## NaErO2 (C2/c, #15)
DFT-r2SCAN results
bulk modulus: 109 GPa

## CuCoSe2S2 (P2_1/c, #14)
DFT-r2SCAN results
density: 5.80 g/cm³
energy above competing phases: 82 meV/atom
cohesive energy: 3.52 eV/atom
states at Fermi level: 0.27 per eV per atom